DFT results

When Y3Ir3Sn (Cmcm) (elements: metals) is calculated with r2SCAN, the lowest E_f (antisite pair) is 0.63 eV.
When hexagonal KTaSe2 (P63/mmc, no. 194) (elements: metals) is calculated with r²SCAN+rVV10, the lowest E_f (antisite pair) is 6.83 eV.
When Li3LaAs2 (P-3m1) (elements: metals) is calculated with r2SCAN, the lowest E_f (antisite pair) is 2.47 eV.
When tetragonal Nb2Ge (I4/mcm, no. 140) is calculated with r2SCAN, the lowest E_f (antisite pair) is 3.46 eV.
We ran r2SCAN on orthorhombic BaCuInS3 (Cmcm, no. 63) (elements: metals) and found that its lowest E_f (antisite pair) is 1.00 eV.
We ran r²SCAN+rVV10 on orthorhombic OsSiS (Pmn21, no. 31) (elements: metals) and found that its lowest E_f (antisite pair) is 4.60 eV.
When HfFeSn (F-43m) (elements: metals) is calculated with r2SCAN (remark: another defect is cheaper), the lowest E_f (antisite pair) is 2.54 eV.
We ran r2SCAN on ε-Cu3Sn (Cmcm) and found that its lowest E_f (antisite pair) is 1.08 eV.
We ran HSE06 on Mg38GeO40 (P1) (elements: metals) and found that its lowest E_f (antisite pair) is 0.05 eV.
We ran r2SCAN on orthorhombic W3TeS5 (Pnma, no. 62) and found that its lowest E_f (antisite pair) is 8.78 eV.
When Sr21Gd2O24 (P2/m) (elements: metals) is calculated with r2SCAN, the lowest E_f (antisite pair) is 0.13 eV.
We ran r2SCAN on KCo2Al9 (P6/mmm) (elements: metals) and found that its lowest E_f (antisite pair) is 3.21 eV.
We ran r²SCAN+rVV10 on cubic YRu2Sb (Fm-3m, no. 225) (elements: metals) and found that its lowest E_f (antisite pair) is 1.97 eV.
We ran r²SCAN+rVV10 on HgIn2Se4 (I-4) (elements: metals) and found that its lowest E_f (antisite pair) is 0.23 eV.
When Cr2Ti2O7 (P-1) (elements: metals) is calculated with r²SCAN+U, the lowest E_f (antisite pair) is 0.11 eV.
When Li2SrB14 (P4/mbm) (elements: metals) is calculated with r2SCAN, the lowest E_f (antisite pair) is 2.14 eV.